HSE06 on r²SCAN geometries predicts that an O atom (bonded to 1 In, 2 Ga and 1 Zn; 3.64 Å from the defect) at an O vacancy holding one H (charge +1; as H on metal; the missing O was bonded to 3 In; nearest metals In at 1.9 Å, In at 2.2 Å, In at 2.3 Å, Ga at 2.9 Å and Ga at 3.5 Å) in a-InGaZnO4 cooled at a rate of 3 × 10¹² K/s (remark: such values missed their lab check; a learned potential made the glass) has an oxygen-17 quadrupolar coupling C_Q of -1.94 MHz.